Computed values

At the r2SCAN with spin-orbit coupling level, NaLaGeI3Br3 [P3] shows a VB-edge spin splitting Δv from r2SCAN of 51 meV, a spin splitting at the bottom of the conduction band with the r2SCAN meta-GGA of 19 meV and a r2SCAN VBM valley splitting of 51 meV. At the r2SCAN with spin-orbit coupling level, Hg3Ga2Te5Br2 [Amm2] shows a VB-edge spin splitting Δv from r2SCAN of 65 meV, an αR (VBM, r2SCAN) of 1.64 eV Å, a fraction of the valence-band-edge spin texture along a single axis (r2SCAN) of 96 %, an overall weight of one spin axis in the VB-edge spin texture with the r2SCAN meta-GGA of 95 % and a spin splitting at the bottom of the conduction band with the r2SCAN meta-GGA of 44 meV. According to r2SCAN with spin-orbit coupling, Ca2CdBiAs [Cmc2_1] has a VB-edge spin splitting Δv from r2SCAN of 22 meV, an αR (VBM, r2SCAN) of 0.80 eV Å, a spin splitting at the bottom of the conduction band with the r2SCAN meta-GGA of 31 meV, a r2SCAN Rashba coefficient αR at the CBM of 0.97 eV Å and a r²SCAN single-axis weight of the spin polarisation at the bottom of the conduction band of 88 %. At the r2SCAN with spin-orbit coupling level, K3NaAu2As2 [P2_1/m] shows a VB-edge spin splitting Δv from r2SCAN of 0.000 meV, an αR (VBM, r2SCAN) of 0.00 eV Å, a spin splitting at the bottom of the conduction band with the r2SCAN meta-GGA of 0.000 meV, a r2SCAN Rashba coefficient αR at the CBM of 0.00 eV Å and a r2SCAN VBM valley splitting of 0.000 meV. According to r2SCAN with spin-orbit coupling, RaCd2As2 [I4/mmm] has a VB-edge spin splitting Δv from r2SCAN of 0.000 meV, an αR (VBM, r2SCAN) of 0.00 eV Å, a spin splitting at the bottom of the conduction band with the r2SCAN meta-GGA of 0.000 meV, a r2SCAN Rashba coefficient αR at the CBM of 0.00 eV Å and a r2SCAN VBM valley splitting of 0.000 meV. According to r2SCAN with spin-orbit coupling, PbBi2S4 [R-3m] has a VB-edge spin splitting Δv from r2SCAN of 0.000 meV, an αR (VBM, r2SCAN) of 0.00 eV Å, a spin splitting at the bottom of the conduction band with the r2SCAN meta-GGA of 0.000 meV, a r2SCAN Rashba coefficient αR at the CBM of 0.00 eV Å and a r2SCAN VBM valley splitting of 0.000 meV. According to r2SCAN with spin-orbit coupling, AgBiHgI6 [R3] has a VB-edge spin splitting Δv from r2SCAN of 2 meV, an αR (VBM, r2SCAN) of 0.04 eV Å, a spin splitting at the bottom of the conduction band with the r2SCAN meta-GGA of 293 meV and a r2SCAN VBM valley splitting of 0.000 meV. According to r2SCAN with spin-orbit coupling, Na2Pb2O3 [I2_13] has a VB-edge spin splitting Δv from r2SCAN of 20 meV, an αR (VBM, r2SCAN) of 0.61 eV Å, a fraction of the valence-band-edge spin texture along a single axis (r2SCAN) of 33 %, an overall weight of one spin axis in the VB-edge spin texture with the r2SCAN meta-GGA of 33 % and a spin splitting at the bottom of the conduction band with the r2SCAN meta-GGA of 145 meV. According to r2SCAN with spin-orbit coupling, GaOF [Pmn21] has a VB-edge spin splitting Δv from r2SCAN of 0.000 meV, an αR (VBM, r2SCAN) of 0.01 eV Å, a spin splitting at the bottom of the conduction band with the r2SCAN meta-GGA of 0.000 meV, a r2SCAN Rashba coefficient αR at the CBM of 0.02 eV Å and a r2SCAN VBM valley splitting of 0.000 meV. According to r2SCAN with spin-orbit coupling, ZrPo3Cl6 [P2] has a VB-edge spin splitting Δv from r2SCAN of 359 meV, an αR (VBM, r2SCAN) of 2.02 eV Å, a fraction of the valence-band-edge spin texture along a single axis (r2SCAN) of 99 %, an overall weight of one spin axis in the VB-edge spin texture with the r2SCAN meta-GGA of 98 % and a spin splitting at the bottom of the conduction band with the r2SCAN meta-GGA of 187 meV. At the r2SCAN with spin-orbit coupling level, CdAs2 [Pna2_1] shows a VB-edge spin splitting Δv from r2SCAN of 1 meV, a spin splitting at the bottom of the conduction band with the r2SCAN meta-GGA of 1 meV and a r2SCAN VBM valley splitting of 1 meV. At the r2SCAN with spin-orbit coupling level, TlPb2Te2Br [I4/mmm] shows a VB-edge spin splitting Δv from r2SCAN of 0.000 meV, an αR (VBM, r2SCAN) of 0.00 eV Å, a spin splitting at the bottom of the conduction band with the r2SCAN meta-GGA of 0.000 meV, a r2SCAN Rashba coefficient αR at the CBM of 0.00 eV Å and a r2SCAN VBM valley splitting of 0.000 meV. According to r2SCAN with spin-orbit coupling, AgGe2SbTe4 [R3m] has a VB-edge spin splitting Δv from r2SCAN of 108 meV, a spin splitting at the bottom of the conduction band with the r2SCAN meta-GGA of 2 meV, a r2SCAN Rashba coefficient αR at the CBM of 0.28 eV Å, a r²SCAN single-axis weight of the spin polarisation at the bottom of the conduction band of 86 % and an overall proportion of CBM spin polarization along one axis from r2SCAN of 57 %. According to r2SCAN with spin-orbit coupling, SbTeI [P3m1] has a VB-edge spin splitting Δv from r2SCAN of 175 meV, an αR (VBM, r2SCAN) of 1.81 eV Å, a fraction of the valence-band-edge spin texture along a single axis (r2SCAN) of 50 %, an overall weight of one spin axis in the VB-edge spin texture with the r2SCAN meta-GGA of 50 % and a spin splitting at the bottom of the conduction band with the r2SCAN meta-GGA of 212 meV. According to r2SCAN with spin-orbit coupling, Te3S [P3_121] has a VB-edge spin splitting Δv from r2SCAN of 190 meV, a spin splitting at the bottom of the conduction band with the r2SCAN meta-GGA of 35 meV, a r2SCAN Rashba coefficient αR at the CBM of 0.29 eV Å, a r²SCAN single-axis weight of the spin polarisation at the bottom of the conduction band of 76 % and an overall proportion of CBM spin polarization along one axis from r2SCAN of 41 %. At the r2SCAN with spin-orbit coupling level, ZnThTeO6 [P312] shows a VB-edge spin splitting Δv from r2SCAN of 74 meV, a spin splitting at the bottom of the conduction band with the r2SCAN meta-GGA of 1 meV, a r2SCAN Rashba coefficient αR at the CBM of 0.09 eV Å, a r²SCAN single-axis weight of the spin polarisation at the bottom of the conduction band of 56 % and an overall proportion of CBM spin polarization along one axis from r2SCAN of 56 %.